According to r2SCAN+D3(BJ)-ATM, Mg₃Cd₂O₅ (magnesium cadmium oxide) (No. 71) has a volume of 11 Å³/atom.

At the PBE level, the (11-20) surface of GaAl4As5 (R3m) (6.1 Å film) shows an electron affinity of 5.0 eV.

According to PBEsol, the (11-20) surface of rhombohedral Bi (R-3m) (6.9 Å film) has a surface formation energy of 0.5 J/m2. In experiments on Bi (phase not stated), the mean surface energy is 0.55 J/m² (523 K, approximate value).

According to SevenNet-l3i5 (machine-learned potential), Na₄BaSrCd₂Sb₄ (No. 6) has a Hill shear modulus of 6.50 GPa, an isotropic Young's modulus in the Voigt–Reuss–Hill (VRH) scheme of 17.97 GPa, a max. Γ phonon freq. (computed cell) of 169.8 1/cm, a mixing energy relative to Na₂SrCdSb₂ and Na₂BaCdSb₂ in the Pmc21 structure of 1.364 meV/atom, a polycrystalline Poisson's ratio ν (Hill average) of 0.383 and a polycrystalline longitudinal elastic wave velocity vl of 2.733 km s⁻¹.